DFT results

compound  symmetry  theory  result
GeN5TaY2  No. 36  r²SCAN shifted to the HSE06 gap  na(589 nm) 3.19; refractive index for 589 nm light polarised parallel to the b-axis 3.00; refractive index along the c axis at 589 nm 2.94
O17Sc4Si5Sr  No. 11  r²SCAN shifted to the HSE06 gap  refractive index for 589 nm light polarised parallel to the b-axis 1.74; refractive index at 589 nm at 25° to the c axis 1.76; refractive index at 589 nm in a direction 42° from the a axis 1.77
KCmS2  No. 166  r²SCAN+rVV10 shifted to the HSE06 gap  no(589 nm) 2.42; refractive index along the c axis at 589 nm 2.23
LuInO3  P63cm  r²SCAN shifted to the HSE06 gap  no(589 nm) 2.00; refractive index along the c axis at 589 nm 2.04
CoO7P2Pd  No. 5  r²SCAN+U shifted to the HSE06 gap  refractive index at 589 nm in a direction 30° from the a axis 1.73; refractive index at 589 nm at 47° to the c axis 2.06; refractive index for 589 nm light polarised parallel to the b-axis 2.09
Bi2Cs2Rb2Zn  No. 166  r²SCAN+rVV10 shifted to the HSE06 gap  no(589 nm) 2.71; refractive index along the c axis at 589 nm 4.43
C9H11ClCu2O10  No. 63  r²SCAN+rVV10 shifted to the HSE06 gap  na(589 nm) 1.71; refractive index for 589 nm light polarised parallel to the b-axis 1.71; refractive index along the c axis at 589 nm 1.47
Br8CsMn2Sn  No. 147  r²SCAN+U+rVV10 shifted to the HSE06 gap  no(589 nm) 2.20; refractive index along the c axis at 589 nm 1.72
LaAuO2  Immm  r²SCAN shifted to the HSE06 gap  na(589 nm) 2.32; refractive index for 589 nm light polarised parallel to the b-axis 2.71; refractive index along the c axis at 589 nm 2.37
Ba2Hf3S8  No. 12  r²SCAN+rVV10 shifted to the HSE06 gap  refractive index at 589 nm in a direction 6° from the a axis 2.51; index of refraction at 589 nm almost perpendicular to the ab-plane 2.62; refractive index for 589 nm light polarised parallel to the b-axis 2.66
AlBiCa2O6  No. 14  r²SCAN shifted to the HSE06 gap  refractive index at 589 nm at 7° to the c axis 2.12; refractive index for 589 nm light polarised parallel to the b-axis 2.13; refractive index (589 nm, nearly ⊥ bc plane) 2.13
Ca3MgTe4  No. 65  r²SCAN+rVV10 shifted to the HSE06 gap  na(589 nm) 2.70; refractive index for 589 nm light polarised parallel to the b-axis 2.69; refractive index along the c axis at 589 nm 2.69
C16H14O4S  No. 2  r²SCAN+rVV10 shifted to the HSE06 gap  refractive index at 589 nm in a direction 26° from the a axis 1.60; refractive index at 589 nm at 8° to the c axis 1.85; refractive index n at 27° from [010] (λ = 589 nm) 1.92
Ac3Al2O9V  No. 164  r²SCAN+U shifted to the HSE06 gap  no(589 nm) 2.05; refractive index along the c axis at 589 nm 2.04
CeCl8CsPb2  No. 10  r²SCAN+U shifted to the HSE06 gap  refractive index at 589 nm at 33° to the c axis 1.72; refractive index at 589 nm in a direction 33° from the a axis 1.77; refractive index for 589 nm light polarised parallel to the b-axis 1.79
Cl4CsFe  No. 62  r²SCAN+U+rVV10 shifted to the HSE06 gap  na(589 nm) 1.79; refractive index for 589 nm light polarised parallel to the b-axis 1.77; refractive index along the c axis at 589 nm 1.78
Cs4Mo5O22P2  No. 20  r²SCAN shifted to the HSE06 gap  na(589 nm) 1.89; refractive index for 589 nm light polarised parallel to the b-axis 1.84; refractive index along the c axis at 589 nm 1.82
Co2H3O9P3Pb  No. 8  r²SCAN+U shifted to the HSE06 gap  refractive index at 589 nm at 8° to the c axis 1.80; refractive index (589 nm, nearly ⊥ bc plane) 1.81; refractive index for 589 nm light polarised parallel to the b-axis 1.82
Mn2PS6  P-31m  r²SCAN+rVV10 shifted to the HSE06 gap  no(589 nm) 3.83; refractive index along the c axis at 589 nm 3.63
C8H8HoNO9  P-1  r²SCAN+rVV10 shifted to the HSE06 gap  refractive index n at 33° from [010] (λ = 589 nm) 1.59; refractive index at 589 nm in a direction 38° from the a axis 1.85; index of refraction at 589 nm almost perpendicular to the ab-plane 1.90
BiIrP  No. 14  r²SCAN shifted to the HSE06 gap + SOC  refractive index for 589 nm light polarised parallel to the b-axis 4.38; refractive index at 589 nm in a direction 51° from the a axis 4.60; refractive index at 589 nm at 28° to the c axis 5.08
C15H12O4  No. 4  r²SCAN+rVV10 shifted to the HSE06 gap  refractive index at 589 nm in a direction 45° from the a axis 1.86; refractive index for 589 nm light polarised parallel to the b-axis 1.99; refractive index at 589 nm at 35° to the c axis 2.04
PtS8Sn3  No. 166  r²SCAN+rVV10 shifted to the HSE06 gap  no(589 nm) 3.12; refractive index along the c axis at 589 nm 2.77
ordered ScOBr0.5Cl0.5  No. 25  r²SCAN+rVV10 shifted to the HSE06 gap  na(589 nm) 2.02; refractive index for 589 nm light polarised parallel to the b-axis 1.87; refractive index along the c axis at 589 nm 1.94